Relaxed structures from a DFT study of Cu on Ga's site at the Sb core of the 90° Shockley partial in GaSb (F-43m)

They can include metastable forms and reference structures, such as a clean host or a free molecule. Learned potentials proposed many of the starting structures, and made any amorphous part.

The defect in the dipole's cell (CuGa287Sb288), relaxed in r2SCAN:
576
Lattice="21.2393 -21.3152 0.0118 23.7565 21.3152 -0.032 0 0 17.3492" pbc="T T T"
Sb 22.111 -18.205 0.013
Ga 24.588 -17.307 0.012
Sb 16.965 -14.64 0.01
Sb 24.48 -14.649 0.008
Ga 19.471 -13.752 0.012
Ga 26.948 -13.715 0.003
Sb 11.882 -11.094 0.018
Sb 19.436 -11.086 0.009
Sb 26.915 -11.074 0.001
Ga 21.944 -10.206 0.006
Sb 29.427 -7.561 -0.003
Sb 21.978 -7.545 0.006
Ga 24.485 -6.656 0.003
Ga 31.918 -6.687 0.018
Ga 9.308 -6.618 0.015
Ga 16.979 -6.642 -0.001
Sb 39.196 -4.099 -0.015
Sb 24.605 -3.996 0.001
Sb 31.974 -4.043 0.032
Sb 9.216 -3.948 0.017
Ga 4.149 -3.101 0.017
Ga 19.654 -3.106 0.001
Ga 27.115 -3.098 -0.001
Sb 20.011 -0.457 0
Ga 1.223 0.45 0.033
Sb 22.868 3.102 -0.003
Sb 38.332 3.064 0.019
Sb 15.526 3.235 -0.001
Ga 25.399 4.001 -0.001
Ga 40.825 4.01 -0.012
Ga 18.006 4.057 0.001
Sb 33.107 6.594 0.021
Sb 18.076 6.691 0.006
Sb 25.515 6.662 -0.002
Ga 28.041 7.537 0.005
Ga 35.628 7.522 -0.002
Ga 20.563 7.564 -0.002
Sb 13.125 10.187 -0.014
Sb 20.582 10.211 0.002
Sb 28.073 10.206 -0.002
Ga 15.611 11.054 0.027
Ga 23.071 11.107 -0.007
Ga 30.589 11.095 0.01
Sb 23.027 13.765 -0.009
Sb 30.56 13.77 -0.006
Ga 18.053 14.578 -0.015
Ga 25.52 14.655 -0.012
Sb 25.408 17.315 -0.018
Ga 20.394 18.182 -0.016
Sb 3.767 -0.444 0.098
Ga 8.595 0.436 0.078
Ga 33.129 3.89 0.124
Sb 15.577 13.691 0.072
Ga 34.462 -3.168 0.179
Ga 14.952 0.675 0.334
Sb 34.874 -0.595 0.796
Ga 12.661 0.665 1.336
Sb 37.594 -0.653 1.903
Sb 13.228 -3.854 2.004
Sb 11.878 3.157 2.027
Sb 30.626 -11.093 2.147
Ga 13.172 -6.547 2.095
Ga 15.856 -3.042 2.142
Sb 31.24 -0.506 2.135
Ga 26.286 0.448 2.094
Ga 42.497 0.467 2.141
Ga 7.028 4.06 2.122
Ga 14.294 4.145 2.133
Ga 9.417 7.592 2.102
Ga 24.118 18.194 2.148
Sb 18.374 -18.195 2.178
Ga 20.863 -17.296 2.182
Sb 20.74 -14.641 2.177
Sb 28.185 -14.616 2.154
Ga 15.648 -13.791 2.178
Ga 23.233 -13.756 2.174
Sb 15.65 -11.1 2.17
Sb 23.192 -11.1 2.171
Ga 33.127 -10.276 2.162
Ga 10.625 -10.164 2.191
Ga 18.169 -10.204 2.179
Ga 25.681 -10.204 2.172
Sb 25.708 -7.554 2.17
Sb 33.112 -7.65 2.167
Sb 10.635 -7.462 2.179
Sb 18.209 -7.529 2.185
Ga 20.735 -6.656 2.177
Ga 28.202 -6.673 2.161
Sb 5.456 -3.965 2.194
Sb 20.863 -3.991 2.184
Sb 28.299 -4.024 2.161
Ga 37.983 -3.257 2.169
Ga 23.391 -3.095 2.169
Ga 30.774 -3.111 2.184
Ga 7.965 -3.02 2.228
Sb 16.412 -0.424 2.242
Sb 23.73 -0.445 2.15
Ga 18.906 0.448 2.202
Ga 5.077 0.461 2.249
Sb 4.59 3.106 2.171
Sb 19.159 3.105 2.172
Sb 26.659 3.097 2.152
Ga 29.242 3.944 2.16
Ga 36.86 3.857 2.166
Ga 21.659 3.998 2.168
Sb 29.312 6.628 2.162
Sb 36.891 6.571 2.154
Sb 21.776 6.655 2.167
Sb 14.356 6.758 2.17
Ga 31.857 7.497 2.202
Ga 16.854 7.561 2.175
Ga 24.277 7.556 2.166
Sb 16.857 10.196 2.19
Sb 24.314 10.219 2.165
Sb 31.873 10.198 2.176
Ga 19.337 11.088 2.171
Ga 26.82 11.11 2.164
Sb 19.289 13.735 2.169
Sb 26.792 13.777 2.16
Ga 21.765 14.637 2.161
Ga 29.3 14.681 2.165
Sb 21.647 17.291 2.152
Sb 23.766 20.854 2.157
Ga 35.58 -6.771 2.273
Sb 34.323 2.871 2.277
Sb 35.525 -4.141 2.378
Sb 7.668 -0.355 2.413
Cu 33.54 0.449 2.654
Sb 12.67 -0.372 3.869
Ga 12.072 -2.971 4.226
Sb 41.208 -0.461 4.248
Ga 29.903 0.402 4.2
Ga 38.62 0.44 4.173
Ga 10.674 4.106 4.226
Sb 22.119 -18.202 4.349
Sb 16.96 -14.654 4.34
Sb 24.473 -14.652 4.343
Ga 19.468 -13.763 4.344
Ga 26.953 -13.764 4.338
Sb 19.439 -11.099 4.341
Sb 26.903 -11.117 4.336
Ga 14.389 -10.158 4.328
Ga 21.946 -10.216 4.34
Ga 29.387 -10.245 4.322
Sb 21.983 -7.555 4.339
Sb 29.383 -7.613 4.329
Sb 14.409 -7.461 4.302
Ga 31.882 -6.825 4.334
Ga 24.485 -6.657 4.336
Sb 31.881 -4.212 4.318
Sb 24.607 -4.002 4.333
Ga 19.62 -3.083 4.349
Ga 27.112 -3.11 4.324
Sb 27.397 -0.461 4.298
Ga 1.24 0.459 4.328
Sb 30.473 3.029 4.347
Sb 15.446 3.106 4.278
Sb 22.882 3.103 4.332
Sb 38.299 3.092 4.3
Sb 8.202 3.23 4.324
Ga 17.934 3.985 4.334
Ga 25.415 3.996 4.319
Ga 40.816 3.996 4.305
Sb 18.045 6.641 4.341
Sb 10.655 6.738 4.257
Sb 25.53 6.664 4.326
Ga 20.537 7.531 4.333
Ga 35.626 7.504 4.326
Ga 13.131 7.601 4.337
Ga 28.057 7.55 4.322
Sb 13.119 10.226 4.341
Sb 20.568 10.184 4.333
Sb 28.097 10.229 4.326
Ga 23.056 11.09 4.333
Ga 30.619 11.14 4.334
Sb 23.015 13.749 4.329
Sb 30.623 13.833 4.327
Ga 18.051 14.6 4.347
Ga 25.507 14.64 4.325
Sb 25.385 17.299 4.318
Ga 20.398 18.203 4.313
Ga 24.595 -17.302 4.351
Sb 11.882 -11.106 4.353
Ga 16.954 -6.605 4.352
Ga 9.389 -6.5 4.356
Sb 39.206 -4.071 4.358
Sb 17.046 -3.931 4.362
Sb 9.411 -3.785 4.358
Ga 4.116 -3.115 4.35
Sb 3.751 -0.455 4.351
Sb 19.992 -0.436 4.423
Ga 15.155 0.433 4.392
Ga 22.545 0.451 4.358
Ga 33.109 3.854 4.405
Sb 33.102 6.572 4.394
Ga 15.62 11.042 4.364
Sb 15.594 13.672 4.398
Ga 34.272 -3.201 4.558
Ga 8.785 0.662 4.682
Sb 33.764 -0.604 4.973
Ga 11.069 0.652 5.69
Sb 31.155 -0.674 6.263
Sb 37.643 -0.504 6.425
Ga 42.481 0.452 6.414
Sb 11.827 3.141 6.375
Ga 9.425 7.578 6.445
Sb 18.348 -18.207 6.509
Ga 20.844 -17.31 6.516
Sb 20.73 -14.651 6.516
Sb 28.183 -14.608 6.523
Ga 23.225 -13.768 6.515
Ga 15.69 -13.75 6.507
Sb 15.668 -11.075 6.493
Sb 23.182 -11.11 6.512
Sb 30.629 -11.099 6.488
Ga 10.625 -10.17 6.52
Ga 18.186 -10.198 6.507
Ga 25.672 -10.219 6.503
Ga 33.118 -10.247 6.521
Sb 25.693 -7.57 6.506
Sb 33.109 -7.62 6.527
Sb 10.634 -7.47 6.521
Sb 18.225 -7.532 6.503
Ga 20.748 -6.657 6.506
Ga 28.186 -6.708 6.501
Ga 13.167 -6.552 6.491
Sb 28.254 -4.067 6.503
Sb 5.429 -3.998 6.509
Sb 20.876 -3.997 6.502
Sb 13.216 -3.857 6.478
Ga 30.745 -3.267 6.474
Ga 37.95 -3.166 6.506
Ga 23.405 -3.101 6.503
Ga 7.926 -3.046 6.505
Sb 23.758 -0.453 6.515
Ga 26.272 0.467 6.488
Sb 4.59 3.119 6.51
Sb 19.136 3.094 6.506
Sb 26.638 3.112 6.498
Ga 14.312 4.007 6.463
Ga 21.65 3.984 6.496
Ga 29.199 3.983 6.473
Ga 37.024 3.967 6.515
Ga 7.039 4.071 6.52
Sb 21.77 6.647 6.501
Sb 36.942 6.644 6.495
Sb 14.335 6.658 6.485
Sb 29.296 6.654 6.5
Ga 16.824 7.528 6.509
Ga 24.276 7.541 6.494
Ga 31.833 7.531 6.526
Sb 16.846 10.172 6.529
Sb 24.311 10.204 6.498
Sb 31.865 10.219 6.511
Ga 19.332 11.058 6.502
Ga 26.818 11.091 6.495
Sb 19.299 13.704 6.498
Sb 26.781 13.757 6.491
Ga 21.764 14.642 6.495
Ga 29.286 14.653 6.489
Sb 21.651 17.302 6.484
Ga 24.124 18.205 6.487
Sb 23.793 20.869 6.464
Ga 35.596 -6.79 6.578
Sb 35.551 -4.163 6.637
Ga 15.809 -3.005 6.553
Sb 7.333 -0.428 6.61
Ga 4.852 0.457 6.555
Ga 18.679 0.452 6.582
Sb 34.516 3.029 6.622
Sb 16.075 -0.344 6.736
Ga 35.177 0.422 6.926
Sb 11.064 -0.406 8.202
Ga 30.148 0.432 8.528
Ga 38.887 0.424 8.542
Sb 14.441 -7.513 8.639
Ga 11.717 -3.002 8.551
Sb 27.554 -0.457 8.599
Sb 41.377 -0.47 8.624
Sb 30.482 3.08 8.632
Ga 10.688 4.088 8.559
Sb 10.647 6.716 8.611
Ga 13.135 7.556 8.65
Sb 22.111 -18.205 8.686
Ga 24.588 -17.307 8.686
Sb 16.963 -14.642 8.682
Sb 24.48 -14.65 8.683
Ga 19.471 -13.752 8.687
Ga 26.947 -13.715 8.678
Sb 11.88 -11.101 8.693
Sb 19.436 -11.087 8.683
Sb 26.915 -11.074 8.675
Ga 14.4 -10.195 8.666
Ga 21.945 -10.205 8.681
Ga 29.409 -10.206 8.657
Sb 29.426 -7.562 8.67
Sb 21.98 -7.544 8.682
Ga 24.488 -6.655 8.677
Ga 31.92 -6.698 8.691
Ga 9.307 -6.619 8.689
Ga 16.978 -6.644 8.674
Sb 31.966 -4.05 8.689
Sb 39.201 -4.102 8.65
Sb 17.102 -3.981 8.669
Sb 24.61 -3.994 8.678
Sb 9.214 -3.95 8.691
Ga 4.147 -3.102 8.691
Ga 19.653 -3.106 8.676
Ga 27.123 -3.098 8.668
Sb 20.012 -0.458 8.675
Ga 1.225 0.45 8.705
Ga 22.529 0.455 8.658
Sb 8.266 3.114 8.659
Sb 22.868 3.102 8.67
Sb 38.34 3.054 8.674
Sb 15.526 3.236 8.674
Ga 33.088 3.894 8.727
Ga 25.398 4.001 8.666
Ga 40.832 4.01 8.663
Ga 18.006 4.057 8.674
Sb 33.1 6.593 8.692
Sb 18.076 6.691 8.679
Sb 25.514 6.662 8.67
Ga 28.04 7.536 8.671
Ga 35.627 7.514 8.663
Ga 20.563 7.563 8.671
Sb 13.125 10.185 8.658
Sb 20.582 10.211 8.675
Sb 28.073 10.205 8.671
Ga 15.612 11.047 8.699
Ga 23.071 11.105 8.666
Ga 30.589 11.093 8.682
Sb 15.581 13.683 8.738
Sb 23.027 13.763 8.663
Sb 30.56 13.768 8.668
Ga 18.054 14.573 8.659
Ga 25.52 14.654 8.662
Sb 25.408 17.314 8.655
Ga 20.397 18.179 8.657
Sb 3.768 -0.444 8.771
Ga 8.594 0.435 8.752
Ga 34.47 -3.261 8.864
Ga 14.951 0.676 9.009
Sb 34.991 -0.685 9.38
Ga 12.66 0.665 10.009
Sb 37.631 -0.664 10.6
Sb 13.227 -3.856 10.678
Sb 11.879 3.157 10.701
Sb 28.185 -14.618 10.828
Ga 23.234 -13.755 10.848
Sb 15.646 -11.108 10.845
Sb 23.194 -11.098 10.845
Sb 30.626 -11.097 10.821
Ga 33.127 -10.284 10.836
Ga 25.684 -10.201 10.847
Sb 33.113 -7.66 10.842
Sb 25.712 -7.549 10.845
Ga 28.208 -6.671 10.837
Ga 13.171 -6.548 10.769
Sb 28.304 -4.016 10.838
Ga 38.003 -3.278 10.845
Ga 23.392 -3.094 10.843
Ga 15.854 -3.042 10.816
Sb 31.104 -0.501 10.796
Sb 23.73 -0.444 10.827
Ga 26.284 0.454 10.767
Ga 42.506 0.467 10.811
Sb 4.59 3.104 10.844
Sb 19.159 3.106 10.846
Sb 26.649 3.101 10.827
Ga 36.927 3.845 10.84
Ga 21.659 3.998 10.843
Ga 29.226 3.954 10.833
Ga 7.027 4.058 10.796
Ga 14.293 4.145 10.807
Sb 29.305 6.633 10.836
Sb 36.88 6.561 10.829
Sb 21.775 6.655 10.841
Sb 14.356 6.758 10.844
Ga 9.416 7.589 10.776
Ga 16.854 7.559 10.849
Ga 24.277 7.555 10.84
Sb 24.314 10.218 10.839
Ga 19.337 11.084 10.845
Ga 26.82 11.108 10.838
Sb 19.292 13.731 10.843
Sb 26.792 13.775 10.834
Ga 21.767 14.634 10.834
Ga 29.299 14.68 10.839
Sb 21.65 17.288 10.824
Ga 24.119 18.193 10.821
Sb 23.771 20.853 10.83
Sb 18.379 -18.195 10.851
Ga 20.867 -17.295 10.856
Sb 20.742 -14.641 10.851
Ga 15.648 -13.801 10.853
Ga 10.624 -10.166 10.865
Ga 18.167 -10.209 10.854
Sb 10.635 -7.465 10.853
Sb 18.207 -7.533 10.86
Ga 20.735 -6.657 10.852
Sb 5.455 -3.967 10.868
Sb 20.863 -3.992 10.859
Ga 30.802 -3.158 10.864
Ga 7.963 -3.021 10.902
Sb 16.411 -0.425 10.916
Ga 18.904 0.449 10.877
Ga 5.077 0.46 10.922
Ga 31.85 7.496 10.876
Sb 16.858 10.193 10.863
Sb 31.871 10.196 10.85
Ga 35.59 -6.814 10.951
Sb 34.284 3 10.963
Sb 35.557 -4.186 11.054
Sb 7.668 -0.356 11.087
Ga 33.554 0.427 11.302
Sb 12.668 -0.372 12.542
Ga 12.072 -2.971 12.899
Sb 41.227 -0.466 12.92
Ga 29.883 0.434 12.927
Ga 38.649 0.442 12.883
Ga 10.673 4.105 12.9
Sb 10.655 6.736 12.931
Sb 22.12 -18.202 13.024
Ga 24.596 -17.303 13.025
Sb 16.962 -14.654 13.017
Sb 24.474 -14.653 13.017
Ga 19.47 -13.762 13.018
Ga 26.953 -13.765 13.012
Sb 11.88 -11.111 13.027
Sb 19.44 -11.099 13.016
Sb 26.902 -11.118 13.011
Ga 14.389 -10.161 13.003
Ga 21.947 -10.214 13.014
Ga 29.386 -10.25 12.996
Sb 21.984 -7.554 13.013
Sb 29.38 -7.618 13.006
Sb 14.408 -7.464 12.976
Ga 31.882 -6.845 13.011
Ga 24.487 -6.655 13.011
Ga 16.953 -6.607 13.026
Ga 9.388 -6.5 13.03
Sb 31.88 -4.23 13.012
Sb 39.215 -4.076 13.041
Sb 24.609 -3.999 13.007
Sb 17.044 -3.932 13.035
Sb 9.41 -3.786 13.032
Ga 4.116 -3.116 13.025
Ga 19.617 -3.084 13.023
Ga 27.117 -3.109 13.006
Sb 3.753 -0.456 13.025
Sb 27.388 -0.454 12.979
Ga 1.243 0.459 13.001
Ga 22.54 0.452 13.033
Sb 15.445 3.106 12.953
Sb 22.881 3.103 13.008
Sb 30.446 3.055 13.036
Sb 38.312 3.089 12.996
Sb 8.201 3.229 12.998
Ga 17.934 3.986 13.009
Ga 25.413 3.999 13.002
Ga 40.831 3.998 12.981
Sb 18.045 6.641 13.017
Sb 25.528 6.666 13.003
Ga 20.537 7.53 13.008
Ga 28.055 7.55 13.004
Ga 35.628 7.499 13.011
Ga 13.131 7.598 13.012
Sb 13.12 10.222 13.017
Sb 20.568 10.183 13.008
Sb 28.096 10.228 13.003
Ga 15.624 11.031 13.042
Ga 23.056 11.089 13.008
Ga 30.618 11.14 13.01
Sb 23.015 13.748 13.004
Sb 30.622 13.833 13.001
Ga 18.056 14.593 13.022
Ga 25.507 14.639 12.999
Sb 25.385 17.298 12.993
Ga 20.407 18.197 12.989
Sb 19.988 -0.436 13.097
Ga 15.153 0.434 13.065
Sb 33.094 6.585 13.078
Sb 15.602 13.658 13.083
Ga 34.292 -3.286 13.224
Ga 33.073 3.883 13.152
Ga 8.783 0.661 13.356
Sb 33.805 -0.694 13.76
Ga 11.068 0.651 14.365
Sb 31.15 -0.67 14.959
Sb 11.826 3.14 15.049
Sb 37.655 -0.508 15.109
Ga 42.489 0.453 15.093
Ga 14.311 4.006 15.139
Ga 9.425 7.577 15.118
Sb 23.798 20.868 15.138
Sb 18.352 -18.206 15.189
Ga 20.847 -17.309 15.19
Sb 20.731 -14.651 15.191
Sb 28.183 -14.609 15.197
Ga 23.226 -13.767 15.189
Ga 15.691 -13.75 15.185
Sb 15.668 -11.074 15.168
Sb 23.183 -11.109 15.186
Sb 30.629 -11.1 15.163
Ga 10.624 -10.17 15.195
Ga 18.187 -10.198 15.182
Ga 25.673 -10.218 15.177
Ga 33.119 -10.249 15.197
Sb 25.693 -7.569 15.181
Sb 33.109 -7.622 15.208
Sb 10.634 -7.47 15.194
Sb 18.224 -7.532 15.177
Ga 20.747 -6.657 15.18
Ga 28.188 -6.707 15.178
Ga 13.166 -6.552 15.165
Sb 28.255 -4.066 15.182
Sb 5.429 -3.999 15.184
Sb 20.875 -3.997 15.175
Sb 13.215 -3.856 15.152
Ga 30.75 -3.273 15.171
Ga 37.953 -3.17 15.185
Ga 23.402 -3.101 15.177
Ga 7.926 -3.046 15.18
Ga 15.809 -3.005 15.227
Sb 23.752 -0.453 15.188
Ga 4.852 0.457 15.231
Ga 26.264 0.468 15.175
Sb 4.589 3.119 15.184
Sb 19.135 3.094 15.181
Sb 26.636 3.113 15.181
Ga 21.649 3.985 15.173
Ga 29.198 3.982 15.194
Ga 37.025 3.968 15.205
Ga 7.039 4.07 15.194
Sb 21.769 6.648 15.177
Sb 36.943 6.645 15.179
Sb 14.335 6.657 15.161
Sb 29.295 6.654 15.183
Ga 16.825 7.526 15.187
Ga 24.275 7.541 15.173
Ga 31.831 7.536 15.22
Sb 16.847 10.169 15.21
Sb 24.31 10.205 15.174
Sb 31.864 10.223 15.187
Ga 19.333 11.057 15.178
Ga 26.817 11.092 15.172
Sb 19.3 13.703 15.176
Sb 26.781 13.758 15.167
Ga 21.766 14.641 15.171
Ga 29.286 14.653 15.164
Sb 21.653 17.301 15.164
Ga 24.127 18.204 15.162
Ga 35.597 -6.794 15.256
Sb 35.555 -4.167 15.339
Sb 7.333 -0.429 15.287
Ga 18.676 0.453 15.256
Sb 34.514 3.033 15.318
Sb 16.073 -0.344 15.41
Ga 35.224 0.443 15.692
Sb 11.065 -0.405 16.878
Ga 11.719 -3.002 17.226
Ga 38.891 0.433 17.23
Ga 10.689 4.088 17.234
Ga 14.401 -10.191 17.342
Ga 29.409 -10.205 17.331
Sb 14.442 -7.509 17.312
Sb 17.102 -3.979 17.343
Sb 27.555 -0.463 17.271
Sb 41.377 -0.467 17.297
Ga 30.158 0.408 17.293
Ga 22.527 0.455 17.334
Sb 8.265 3.115 17.333
Sb 30.512 3.063 17.322
Sb 10.647 6.718 17.286
Ga 13.135 7.557 17.325
